{"formula": "Si dangling bond back-bonded to two Si and one O near the HfSiO₄/Si(001) interface", "case": "0.6 Å into the Si from interface 2, the lower (001) face of Si against HfSiO4, total charge 0, reaction: Si• + HCl → Si-Cl + H", "xc": "LC-ωPBE", "remark": "one path at one site in one model; the released atom ends up bonded, not free; an end point may not be fully relaxed; not checked against measurements", "energy of the initial state relative to the neutral dangling bond alone and HCl in the gas [eV]": 0.82}
{"formula": "near-interface Ge dangling bond with three Ge back-bonds at HfO₂/Ge(001)", "case": "0.7 Å into the Ge from interface 2, the lower (001) face of Ge against HfO2, total charge 0, reaction: among the atoms of Ge• + HCl, a step that breaks Ge-Ge, Hf-O and O-H and forms Ge-H and Hf-Cl", "xc": "RPBE", "remark": "one path at one site in one model; the start was held apart, and is no minimum; not checked against measurements", "energy of the initial state relative to the neutral dangling bond alone and HCl in the gas [eV]": -0.56}
{"formula": "a Ga dangling bond (backed by three N) near the interface of SiO2 on the polar faces of Al0.25Ga0.75N", "case": "0.6 Å into the Al0.25Ga0.75N from interface 1, the metal face, (0001), of Al0.25Ga0.75N against SiO2, total charge 0, reaction: among the atoms of Ga• + HCl, a step that breaks Ga-Cl, Ga-H, Ga-O and Cl-H and forms Al-Cl and O-H", "xc": "r2SCAN+rVV10", "remark": "one path at one site in one model; may include a change elsewhere in the stack; not checked against measurements", "energy of the initial state relative to the neutral dangling bond alone and HCl in the gas [eV]": -0.66, "energy of the final state relative to the neutral dangling bond alone and HCl in the gas [eV]": -1.59}
{"formula": "near-interface Ge dangling bond with two O and one Ge back-bonds at GeO₂ on Ge(001) (model 2)", "case": "1.1 Å into the amorphous GeO2 from interface 1, total charge 0, reaction: Ge• + HCl → Ge-Cl + H", "xc": "HISS", "remark": "one path at one site in one model; the released atom ends up bonded, not free; may include a change elsewhere in the stack; the start is hardly a minimum; not checked against measurements", "energy of the initial state relative to the neutral dangling bond alone and HCl in the gas [eV]": 0.64}